At the DFT (PBEsol) level, monoclinic ordered KC2N2I0.5Br0.5 (C2/m) shows an elastic Debye temperature of 141.9 K.